Computed values

crystal & space group & case & method & result & experiment \\
\hline
BaPtV$_{2}$O$_{8}$ & C2/m, #12 & - & HSE06 & calculated E$_{g}$ 3.30 eV & - \\
potassium strontium sulfate & R$\bar{3}$m, #166 & - & r2SCAN & ε$_{inf}$ 2.49; wavenumber of the softest optical phonon -23 cm⁻¹; ω$_{max}$(Γ) with LO–TO splitting 1201 cm⁻¹ & - \\
trigonal P2 Pa1 Rh2 & P-3m1 & - & r2SCAN & volume per atom 17.1 Å3/atom & - \\
AcWN$_{3}$ & R3c, #161 & - & r2SCAN & calculated E$_{g}$ 1.31 eV & - \\
Ba$_{2}$H$_{3}$I & P$\bar{3}$m1, #164 & - & r2SCAN & mean refractive index change per unit pressure 21.03 10⁻³ per GPa; maximum stress-optic coefficient 17.89 per TPa; maximum acousto-optic figure of merit M$_{2}$ for longitudinal waves 19.9 10⁻¹⁵ s³/kg & - \\
CsBaBi & P6$_{3}$/mmc, #194 & - & r2SCAN+rVV10 & net magnetization 0.00 Bohr magnetons per atom & - \\
Zr$_{3}$Nb$_{6}$Ge$_{2}$C$_{7}$ & R$\bar{3}$m, #166 & - & r2SCAN, quasi-harmonic to first order & direction-averaged linear expansion coefficient α$_{L}$(300 K) computed with the r2SCAN functional 6.8 ppm/K; mean linear CTE (300–1000 K, r2SCAN) 7.8 ppm/K; r2SCAN Grüneisen parameter γ at room temperature 1.82; thermal pressure coefficient αK_T at room temperature calculated with r²SCAN 4.54 MPa/K; r2SCAN a-axis CTE at room temperature 3.8 ppm/K; r2SCAN lattice thermal expansion coefficient (1/b)(db/dT) at room temperature 3.8 ppm/K & - \\
ZrAsS & P4/nmm, #129 & wavelength: 633, thickness: 10 & PBE, for the best-conducting or the mean polarisation & lowest plasmon energy for the most conductive or the average polarisation 19.10 eV & - \\
LiNi2FeO4 & I4/mmm & - & HSE06 & volume per atom 8.9 Å3/atom & - \\
hafnium oxysulfide & R$\bar{3}$m, #166 & temperature: 300, doping: 20 & scattering in proportion to the density of states in r2SCAN with spin-orbit coupling & n-type Seebeck coefficient S (n = 10²⁰ cm⁻³, T = 300 K, scattering rate ∝ DOS) -244 μV/K; Seebeck coefficient α at room temperature for 10²⁰ cm⁻³ hole doping with relaxation time τ ∝ 1/DOS 213 μV/K & - \\
Li$_{5}$AgAs$_{2}$ & R$\bar{3}$m, #166 & - & HSE06 & E$_{form}$ -0.64 eV per atom & - \\
tellurium(IV) oxide & P$\bar{4}$2$_{1}$m, #113 & - & r2SCAN+D4 & calculated density 5.17 g/cm^3; energy relative to competing phases 19 meV per atom & TeO2 (paratellurite, P41212): density = 6.018 g/cm³ (298 K, X-ray diffraction) \\